DFT results

formula, space group, system, functional, remark, surface energy [J/m^2]
WMo8(101) surface, No. 139, 8.9-Å-thick slab, GGA-PBEsol, -, 3.6
Ti3Mo2Pt(110) surface, No. 123, 4.4-Å-thick slab, HSE, doubtful: it includes the strain energy of another functional's geometry, 2.4